| Compound | Symmetry | Functional | Remark | Result |
|---|---|---|---|---|
| tetragonal NbSe | P4/nmm | DFT-HSE06 | - | theoretical band gap 0.00 eV |
| FeMnS3 | P21/m | PBEsol+SOC | - | density of states within about 0.2 eV of the Fermi level 0.714 states/eV per atom; largest spin moment on one atom 2.240 μB; largest orbital moment on one atom, in size 0.020 μB |
| B2 AlIr | - | WC | doubtful: the average over energy may be far from the value at the Fermi level itself, and can even change the other way | density of states within about 0.2 eV of the Fermi level 0.330 states/eV per atom |
| hexagonal AlBa6BiSb | P-6 | DFT-r2SCAN | - | density of states within about 0.2 eV of the Fermi level 0.917 states/eV per atom |